| Formula | Symmetry | System | Functional | Valence band maximum below the vacuum level [eV] |
|---|---|---|---|---|
| AlIn2As2Sb(11-20) surface | #156 | 4.3 Å thick film | PBEsol | 5.18 |